r²SCAN gives a (011)-oriented surface of Pd4BaSb4 [#63] a surface energy of 0.45 J/m².
r²SCAN gives the (0001) surface of Ca2BN2Cl [R-3m] (another cut) (remark: may be polar) a surface energy of 1.67 J/m².
r2SCAN+rVV10 gives a (001)-oriented surface of CuLiK3SiAs3 [#11] a surface energy of 0.46 J/m².
r2SCAN+rVV10 predicts that a (01-12)-oriented surface of Sb2As [#164] has a surface energy of 0.38 J/m².
r2SCAN+rVV10 predicts that the (010) surface of Ga2OCl4 [P-1] has a surface energy of 0.08 J/m².
r²SCAN gives a (100)-oriented surface of ErLi5O4 [#13] a surface energy of 0.58 J/m².
PBEsol gives a (01-15)-oriented surface of InPt3Ca2 [#166] a surface energy of 1.18 J/m².
r²SCAN gives a (011)-oriented surface of Cs5SiBiAs2 [#62] a surface energy of 0.21 J/m².
r²SCAN predicts that the (101) surface of Ba4Al6WO16 [I-4m2] (remark: may be polar) has a surface energy of 1.19 J/m².
r²SCAN gives a (001)-oriented surface of tetrairon nitride (Fe4N) [#139] a surface energy of 1.84 J/m².
PBEsol gives the (10-11) surface of BiAsSe2 [R-3m] (remark: perhaps lowered by a distortion) a surface energy of 0.15 J/m².
r²SCAN gives the (110) surface of Li2SiN4S [I-4] (remark: may be polar) a surface energy of 1.79 J/m².
r²SCAN predicts that a (110)-oriented surface of LaSr2 [#129] has a surface energy of 0.43 J/m².
r2SCAN+D4 gives a (112)-oriented surface of tetragonal scheelite BVO [#88] a surface energy of 0.67 J/m².
r2SCAN+rVV10 gives the (201) surface of Bi4InS7 [Cm] a surface energy of 0.25 J/m².
r2SCAN+rVV10 predicts that a (0001)-oriented surface of Sr5P3H [#193] (remark: may be polar) has a surface energy of 0.91 J/m².